DFT results

crystal; symmetry; method; E_form [eV/atom]
RhNbO4; P2/c; HSE; -2.0